| Formula | Symmetry | System | Method | Remark | Result |
|---|---|---|---|---|---|
| trigonal MoWSi2C4 | P3m1 | - | GGA-PBEsol | - | average DOS within approximately ±0.2 eV of the Fermi level 0.440 states/eV per atom; Hill-averaged shear modulus GH 77.33 GPa; VRH Young's modulus 209.1 GPa; single-crystal elastic constant C11 361.8 GPa; single-crystal elastic constant C12 149.2 GPa; single-crystal elastic constant C13 157.5 GPa |
| rhombohedral Co2NiSn4 | R-3m | - | BLYP | - | average DOS within approximately ±0.2 eV of the Fermi level 0.741 states/eV per atom |
| D019 Ti3In | - | - | DFT-LDA | - | average DOS within approximately ±0.2 eV of the Fermi level 1.050 states/eV per atom |
| trigonal CsLiZnF6 | P312 | +4.5% shear deformation between [11-20] and [1-100] | GGA-PBEsol | - | average DOS within approximately ±0.2 eV of the Fermi level 1.158 states/eV per atom; energy relative to the unstrained structure 0.625 meV atom⁻¹; shearing stress (τ) 0.305 GPa |
| orthorhombic Pb3Si2C3 | Fmm2 | - | TM | - | average DOS within approximately ±0.2 eV of the Fermi level 0.479 states/eV per atom |
| YPd2Al | P63/mmc | at 6 GPa | GGA-PBEsol | - | average DOS within approximately ±0.2 eV of the Fermi level 0.540 states/eV per atom |
| orthorhombic Sc2HfS4 | Cmmm | - | HSE12s | - | average DOS within approximately ±0.2 eV of the Fermi level 0.327 states/eV per atom |
| monoclinic PtTe5 | P2/m | +1.12% shear deformation between [010] and [100] | rMS-RPBEl | - | average DOS within approximately ±0.2 eV of the Fermi level 0.272 states/eV per atom; energy relative to the unstrained structure 0.363 meV atom⁻¹; shearing stress (τ) 0.366 GPa |
| tetragonal Ti2Ni | I4/mmm | - | SCAN | - | average DOS within approximately ±0.2 eV of the Fermi level 0.714 states/eV per atom; avg. Fermi velocity vF 3.731 10⁵ m/s |
| hexagonal NbAuAl | P-6m2 | - | rev-vdW-DF2 | - | average DOS within approximately ±0.2 eV of the Fermi level 0.668 states/eV per atom; avg. Fermi velocity vF 2.783 10⁵ m/s |
| orthorhombic Hf2Ti2CN | Cmmm | - | PBEsol+SOC | - | average DOS within approximately ±0.2 eV of the Fermi level 0.553 states/eV per atom |
| Na2HgBi | Cmcm | on the lattice of Na2AuBi | GGA-PBEsol | doubtful | average DOS within approximately ±0.2 eV of the Fermi level 0.420 states/eV per atom |
| orthorhombic RuB2 | - | biaxially strained by +0.5% in the (010) plane | HSE | - | average DOS within approximately ±0.2 eV of the Fermi level 0.126 states/eV per atom |
| GeMo3C3Sn | Amm2 | - | r²SCAN | - | average DOS within approximately ±0.2 eV of the Fermi level 0.331 states/eV per atom |
| Ga4N3As | P3m1 | - | rSCAN | - | average DOS within approximately ±0.2 eV of the Fermi level 0.081 states/eV per atom |
| cubic BaMgZnAl | F-43m | under an applied pressure of 1.5 GPa | WC | - | average DOS within approximately ±0.2 eV of the Fermi level 0.455 states/eV per atom; avg. Fermi velocity vF 6.893 10⁵ m/s |
| Rh2CuV | Fm-3m | - | GGA-PBEsol | doubtful: the average over energy may be far from the value at the Fermi level itself, and can even change the other way | average DOS within approximately ±0.2 eV of the Fermi level 0.448 states/eV per atom |
| tetragonal Ta2Pd | I4/mcm | lattice parameters set to Ta2Ni values | MS-PBEl | - | average DOS within approximately ±0.2 eV of the Fermi level 0.876 states/eV per atom |
| cubic Ag3BiSe4 | P-43m | - | DFT-LDA | - | average DOS within approximately ±0.2 eV of the Fermi level 0.645 states/eV per atom |
| tetragonal Mg3Sc2Os | P4/mmm | - | LDA (VWN) | - | average DOS within approximately ±0.2 eV of the Fermi level 0.430 states/eV per atom |
| AgCuAl4 | P4/mmm | on the lattice of AgCuGa4 | HSE | doubtful: the k-mesh, or the interpolation on it, may be too coarse | average DOS within approximately ±0.2 eV of the Fermi level 0.256 states/eV per atom |
| trigonal NiCu3Ag2 | P-3m1 | [0001] axis strained by +2%, remaining dimensions unchanged | HSE | - | average DOS within approximately ±0.2 eV of the Fermi level 0.328 states/eV per atom; energy relative to the unstrained structure 3.337 meV atom⁻¹; applied uniaxial stress (σ > 0 for tension) 3.726 GPa |
| Y2CuAl3 | Cm | - | HSE12s | - | average DOS within approximately ±0.2 eV of the Fermi level 0.561 states/eV per atom |
| orthorhombic Pb5Si2C | Cmm2 | - | HSEsol | - | average DOS within approximately ±0.2 eV of the Fermi level 0.380 states/eV per atom |